DFT results

AuZn2Al (space group I-4m2) by HSE06 → electronic DOS in a window of about ±0.2 eV centered on the Fermi energy 0.321 states/eV per atom, average Fermi velocity 11.22 10⁵ m/s, C$_{11}$ 144.2 GPa, C$_{12}$ 60.35 GPa, C$_{13}$ 80.17 GPa, C$_{33}$ 129.8 GPa
HfCr2SiC4 (space group P3m1) by PBEsol (remark: doubtful: the average over energy may be far from the value at the Fermi level itself, and can even change the other way) → electronic DOS in a window of about ±0.2 eV centered on the Fermi energy 0.488 states/eV per atom
ZnCu$_{5}$ (space group #123) by SG4 → electronic DOS in a window of about ±0.2 eV centered on the Fermi energy 0.299 states/eV per atom
MnFe$_{2}$Ni (space group #123), at 2.5 gigapascals by HSEsol → electronic DOS in a window of about ±0.2 eV centered on the Fermi energy 0.364 states/eV per atom, spin polarization near the Fermi level -47.19 %, largest local spin magnetic moment μ$_{spin}$ 3.913 Bohr magnetons
Y3AgAl3Si2 (space group P-62m) by LDA (remark: doubtful) → electronic DOS in a window of about ±0.2 eV centered on the Fermi energy 0.493 states/eV per atom
BaSrTa$_{2}$O$_{6}$ (space group #123), under +3.6% shear between [001] and [110] by PBEsol → electronic DOS in a window of about ±0.2 eV centered on the Fermi energy 0.238 states/eV per atom, E$_{strain}$ 3.089 meV atom⁻¹, shear stress τ 2.170 GPa
Hf$_{3}$Zn$_{2}$In (space group #123), [001] axis strained by +1%, remaining dimensions unchanged by optB88-vdW → electronic DOS in a window of about ±0.2 eV centered on the Fermi energy 0.775 states/eV per atom
Hf4PbGe (space group I422) by r2SCAN+SOC → electronic DOS in a window of about ±0.2 eV centered on the Fermi energy 0.367 states/eV per atom